bare rutile SnO2(110), ligand transfer O* + BBr3 → O-BBr2* + Br*, which hands Br to a top Sn atom (originally bonded to 5 O), 1.29 nm² cell
functional: r2SCAN+rVV10
remark: sensitive to the slab's thickness
new bromine–tin bond length in the product: 2.51 angstrom
new boron–oxygen bond length in the product: 1.33 angstrom